Calculated properties

HSE06 hybrid DFT gives Zn2Au3Cu3Ba8 [P1] a mean atomic volume of 35.5 Å³/atom.